Simulation summary

crystal & symmetry & system & functional & remark & highest zone-center phonon frequency [cm⁻¹] \\
\hline
Li$_{2}$CdPbBr$_{6}$ & R3 & - & optB88-vdW & without LO-TO splitting & 249 \\
PdAuPtSn2 & P3m1 & on the lattice of PdAuNiSn2 & r2SCAN & without LO-TO splitting & 221 \\